Computed values

We ran r2SCAN+U on Cr$_{3}$O$_{5}$ [P$\bar{1}$] and found that its average volume per atom is 10.7 Å^3/atom.
When Ta$_{3}$Nb$_{2}$Fe$_{7}$ [P$\bar{3}$m1] is calculated with r²SCAN, the bulk elastic modulus is 191 GPa.
When Cr2Se2IBr [P3m1] is calculated with HSE06, the calculated direct gap E$_{g}$^dir is 1.93 eV.
We ran r²SCAN on HfNb$_{3}$Fe$_{3}$RuAl$_{16}$ [P4mm] and found that its density is 5.34 g cm⁻³, its crystal binding energy relative to isolated atoms is 4.71 eV/atom and its electronic DOS g(E$_{F}$) is 0.285 per eV per atom.
When Li13Ti15C135 [Cmmm] is calculated with r²SCAN, the density is 2.67 g cm⁻³ and the electronic DOS g(E$_{F}$) is 0.14 per eV per atom.
We ran r²SCAN on YPtB [Pbca] and found that its E$_{f}$ is -0.82 eV/atom.
We ran r²SCAN on Mn$_{3}$Co [Pm$\bar{3}$m] (non-spin-polarized) and found that its density is 9.05 g cm⁻³, its crystal binding energy relative to isolated atoms is 3.14 eV/atom and its electronic DOS g(E$_{F}$) is 1.251 per eV per atom.
We ran PET-MAD, harmonic, on a structure that the potential relaxed and DFT didn't on Ru$_{6}$Si [Cmcm] and found that its minimum optical mode frequency at Γ from a machine-learning force field (MLFF, imaginary modes negative) is 14 cm⁻¹, its highest Γ-point phonon frequency without LO-TO splitting (machine-learning potential) is 418 cm⁻¹, its MLIP-predicted frequency of the softest cell-doubling mode (negative for an unstable mode) is 7 cm⁻¹, its frequency of the most unstable phonon mode with a machine-learned interatomic potential (negative, or 0 if all modes are stable) is 0 cm⁻¹, its MLIP maximum phonon frequency is 468 cm⁻¹ and its average vibrational frequency calculated with a machine-learned force field is 199 cm⁻¹.
We ran r²SCAN on AuGe2BO6 [C2] and found that its average volume per atom is 13.2 Å^3/atom.
When Cu$_{2}$Zn$_{3}$NiV$_{4}$O$_{16}$ [C2/m] is calculated with r2SCAN+U, the calculated bandgap is 0.82 eV.
When Sc$_{3}$Ge$_{2}$ [I$\bar{4}$2d] is calculated with r²SCAN (remark: the magnetic order is undecided), the maximum magnetic moment on an individual atom is 0.12 μB, the μ_0M_s is 0.05 T, the magnitude of the spin polarisation of the Fermi-level density of states is 61 % and the E(lowest non-FM order) − E(FM) is 1 meV per magnetic atom.
When Fe$_{3}$Co$_{4}$Zn [P4/mbm] is calculated with r²SCAN, the density is 8.48 g cm⁻³, the E$_{compound}$ − E$_{competing}$ phases is 24 meV/atom, the crystal binding energy relative to isolated atoms is 4.45 eV/atom and the electronic DOS g(E$_{F}$) is 0.24 per eV per atom.
When Mn$_{3}$Co$_{4}$Al [Im$\bar{3}$m] is calculated with r²SCAN, the density is 7.79 g cm⁻³, the E$_{compound}$ − E$_{competing}$ phases is 41 meV/atom, the crystal binding energy relative to isolated atoms is 4.26 eV/atom and the electronic DOS g(E$_{F}$) is 0.51 per eV per atom.
We ran r²SCAN on Fe$_{2}$TiGa [Fm$\bar{3}$m] and found that its maximum magnetic moment on an individual atom is 0.84 μB and its μ_0M_s is 0.24 T.
When HfTiWAu [P4/nmm] is calculated with r2SCAN, quasi-harmonic to first order, the average linear CTE at 300 K (r2SCAN) is 8.6 ppm/K, the mean linear CTE (300–1000 K, r2SCAN) is 8.9 ppm/K, the average Grüneisen parameter at 300 K (r2SCAN) is 1.85, the r2SCAN thermal pressure coefficient at 300 K is 4.24 MPa/K, the linear thermal expansion coefficient along the a axis at 300 K (r2SCAN) is 5.0 ppm/K and the α$_{b}$ (300 K, r2SCAN) is 5.0 ppm/K.
When Ni$_{2}$WAl [P$\bar{1}$] is calculated with r²SCAN, the E$_{f}$ is -0.32 eV/atom.
When SrSn2Sb2As4 [P-3m1] is calculated with HSE06 with spin-orbit coupling, the HSE06 separation of the Weyl nodes closest to the Fermi level is 0.00 Å⁻¹ and the log₁₀ of the HSE06 free-electron density n (cm⁻³) at 300 K is 19.2.
When Ti$_{6}$Cr$_{6}$Ge$_{3}$SiSb$_{2}$ [P2$_{1}$/m] is calculated with r²SCAN, the shear modulus is 63 GPa and the Young's modulus E is 160 GPa.
When TeS [P3$_{2}$21] (non-spin-polarized) is calculated with r2SCAN+rVV10, the E$_{f}$ is 0.05 eV/atom.
We ran r2SCAN+rVV10 on Mg$_{10}$MnBi$_{6}$Te$_{2}$ [P3m1] and found that its stabilization energy of the most stable spin configuration found, collinear or not, relative to the trial's own configuration is 10.1 meV per magnetic atom, its energy gain of noncollinear order at fixed geometry is 8.3 meV per magnetic atom, its spin-spin angle θ$_{ij}$ of the nearest noncollinear pair is 120 °, its noncollinear (NCL) energy gain ΔE vs. the lowest collinear (CL) state is 8.0 meV per magnetic atom, its noncoplanar stabilization energy relative to the most stable coplanar or collinear spin configuration is 0.0 meV per magnetic atom and its energy of the FM state above the lowest magnetic order (collinear or noncollinear) is 80 meV per magnetic atom.
We ran r²SCAN on Ta$_{2}$Ir$_{5}$Si [Pmm2] and found that its density is 18.29 g cm⁻³, its E$_{compound}$ − E$_{competing}$ phases is 78 meV/atom, its crystal binding energy relative to isolated atoms is 7.73 eV/atom and its electronic DOS g(E$_{F}$) is 0.27 per eV per atom.
When TlAgZn2O4 [R-3m] is calculated with r²SCAN, the bulk elastic modulus is 128 GPa.
We ran r²SCAN on Cu2MoO3 [P21/m] (no spin) and found that its average volume per atom is 12.7 Å^3/atom.
When MgHfMn2 [P1] is calculated with r²SCAN, the average volume per atom is 17.7 Å^3/atom.
We ran r²SCAN on Ba$_{3}$RhNb$_{4}$O$_{15}$ [P4/mbm] and found that its density is 5.95 g cm⁻³, its E$_{compound}$ − E$_{competing}$ phases is 39 meV/atom, its crystal binding energy relative to isolated atoms is 6.30 eV/atom and its electronic DOS g(E$_{F}$) is 0.03 per eV per atom.
When tetragonal Ge1 Mn2 Si1 Y1 [I4mm] is calculated with r²SCAN, the E$_{f}$ is -0.60 eV/atom.
We ran r2SCAN+rVV10 on Ru$_{3}$S$_{5}$F$_{2}$ [Pca2$_{1}$] and found that its average volume per atom is 14.6 Å^3/atom.
We ran r²SCAN on Ba$_{2}$LuO$_{3}$(O$_{2}$) [Pmmn] (remark: the magnetic order is undecided) and found that its net magnetization is 0.12 μB/atom.
We ran r2SCAN+rVV10 on Ru$_{2}$Pd$_{3}$Sb$_{5}$ [C2/m] and found that its E$_{f}$ is -0.31 eV/atom.
When Mn2MoO6 [P-1] is calculated with r2SCAN+U, the maximum magnetic moment on an individual atom is 3.29 μB, the μ_0M_s is 0.00 T and the E(lowest non-FM order) − E(FM) is -24 meV per magnetic atom.
We ran r²SCAN on the FeRhAl$_{2}$ (001) surface [Pmmn] and found that its surface energy σ is 1.59 J m⁻².
When La$_{2}$Zn$_{2}$BN$_{3}$ [C2/m] is calculated with r²SCAN, the density is 5.91 g cm⁻³, the E$_{compound}$ − E$_{competing}$ phases is 70 meV/atom, the crystal binding energy relative to isolated atoms is 5.05 eV/atom and the electronic DOS g(E$_{F}$) is 0.07 per eV per atom.